Simulation summary

crystal; system; functional; remark; result
TiN(100) (clean surface); "reaction HfCl4 → HfCl3* + Cl* at a full inhibitor layer of butanal (bound by butanal → C4H7O* + ½ H2; 5.6 per nm²), less one molecule per cell,, 1.78 nm² supercell, gas pressure 10 Pa"; transition-state theory on rev-vdW-DF2//r2SCAN+rVV10; "not checked against measurements; from a constrained structure, not a true saddle; other bonds change too; the top may be a constrained point on the way into the layer; with estimated vibrations"; "base-10 logarithm of the per-site net rate in s⁻¹ at 150 °C, assuming no competing reactions -6.1; base-10 logarithm of the per-site net rate in s⁻¹ at 250 °C, assuming no competing reactions -5.1; base-10 logarithm of the per-site net rate in s⁻¹ at 350 °C, assuming no competing reactions -4.4"
bare Pt(111); "reaction C4H9S* → C4H9* + S* at a full inhibitor layer of butanethiol (bound by BuSH → C4H9S* + ½ H2; 5.4 per nm²), 1.67 nm² cell"; optB88-vdW//r2SCAN+rVV10; "r2SCAN+rVV10 missed its lab check on layers' densities and losses; the products may lie far above their lowest places; the reference surface relaxed to a lower form"; energy change of reaction, with the products still adsorbed 0.09 eV